formula, space group, case, theory, remark, result
Mg3MnN3, Cmcm, "O substituting for N (6-fold site), 1 in 12", DFT (PBEsol), -, calculated gap between filled and empty levels 0.046 eV
BaVAsO₆, "P312, no. 149", "neutral O vacancy, 27-atom supercell", HSE06 hybrid DFT, -, calculated gap between filled and empty levels 2.063 eV; net spin moment of the cell 2 μB; largest spin moment on one atom 0.842 μB
Ba₂OsBiO₆, "R3̄, no. 148", "Cl dopant on an O site, 1/18 substitution", DFT (PBEsol), not the ground state, calculated gap between filled and empty levels 0.000 eV
WMoSTe₃, "P3m1, no. 156", "neutral S on the Te site (site 6 of 6), 48-atom supercell", r²SCAN+rVV10, -, calculated gap between filled and empty levels 0.000 eV
AgInSe2, R-3m, "Co substituting for Ag, 1 in 7", DFT (PBEsol), -, calculated gap between filled and empty levels 0.000 eV
ZrRu₂Sn, "P4/mmm, no. 123", "neutral Sn on the Zr site, 32-atom supercell", HSE06 hybrid DFT, -, calculated gap between filled and empty levels 0.043 eV
CuSnBi, "F4̄3m, no. 216", -, r2SCAN meta-GGA, -, calculated gap between filled and empty levels 0.000 eV
In₈PAs₇, "Cm, no. 8", -, DFT-LDA, -, calculated gap between filled and empty levels 0.000 eV
CdSn₅O₆, "P1, no. 1", "Sb dopant on a Sn site (site 3 of 5), 1/15 substitution", DFT-LDA, -, calculated gap between filled and empty levels 0.000 eV
Ga₄Al₄Te₃Se₅, "P3m1, no. 156", "Sb dopant on a Te site (site 1 of 3), 1/9 substitution", r²SCAN+rVV10, -, calculated gap between filled and empty levels 0.000 eV
In₃Ga₃As₂Sb₄, "Cm, no. 8", "neutral As vacancy (next to 3 Ga and 1 In), 36-atom supercell", HSE06 hybrid DFT, -, calculated gap between filled and empty levels 0.000 eV
Mg₃Nb₆O₁₁, "P3̄m1, no. 164", "Cr dopant on a Mg site (6-fold site), 1/6 substitution", DFT (PBEsol), -, calculated gap between filled and empty levels 0.000 eV
Bi₂Sb₂S₃, "R3̄m, no. 166", "Pb dopant on a Sb site, 1/8 substitution", rVV10, -, calculated gap between filled and empty levels 0.000 eV
pyrite-type palladium pernitride, -, -, HSE06 hybrid DFT, -, calculated gap between filled and empty levels 0.170 eV
Mg₆SnO₈, "Fm3̄m, no. 225", "Ag dopant on a Mg site, 1/24 substitution", DD-RSH-CAM, -, calculated gap between filled and empty levels 4.441 eV; net spin moment of the cell 1 μB; largest spin moment on one atom 0.556 μB
trirutile Ta₂VO₆, -, "Ag dopant on a Ta site, 1/8 substitution", DFT (PBEsol), not the ground state; doubtful, calculated gap between filled and empty levels 0.000 eV
SrCaSn, "P31m, no. 157", "neutral Sn vacancy (next to 6 Ca and 3 Sr), 27-atom supercell", AM05, -, calculated gap between filled and empty levels 0.000 eV
NbSeBr₃, "P2/c, no. 13", "neutral Br vacancy (site 3 of 3), 40-atom supercell", HSE06+SOC, -, "calculated gap between filled and empty levels 1.378 eV; net spin moment of the cell 0.999 μB; largest spin moment on one atom 0.889 μB; largest orbital moment on one atom, in size 0.033 μB"
InGa₂AlSb₄, "I4̄2m, no. 121", "neutral Sb vacancy, 32-atom supercell", HSE06 hybrid DFT, -, calculated gap between filled and empty levels 0.000 eV
Cd₅ZnS₅Te, "P3m1, no. 156", "Hg dopant on a Cd site (site 3 of 5), 1/20 substitution", DFT (PBEsol), -, calculated gap between filled and empty levels 0.000 eV
NaInSi₂O₆, "C2/c, no. 15", "B dopant on a Si site, 1/8 substitution", HSE12s, -, calculated gap between filled and empty levels 3.465 eV; net spin moment of the cell 1 μB; largest spin moment on one atom 0.697 μB
Sn₂PtSe₆, "C2/m, no. 12", "Bi dopant on a Se site (next to 1 Pt and 2 Sn), 1/18 substitution", MS1, -, calculated gap between filled and empty levels 0.000 eV
In₃AlN₄, "Pmn2₁, no. 31", "neutral In vacancy (site 2 of 3), 32-atom supercell", HSE06 hybrid DFT, "doubtful: the moment doesn't fit the electron count, so bands are partly filled on this k-mesh", calculated gap between filled and empty levels 0.000 eV; net spin moment of the cell 2 μB; largest spin moment on one atom 0.569 μB
β-Mn₃Al₉Si, -, "Mg dopant on a Mn site, 1/6 substitution", PBEsol+SOC, "doubtful: the moment doesn't fit the electron count, so bands are partly filled on this k-mesh", calculated gap between filled and empty levels 0.000 eV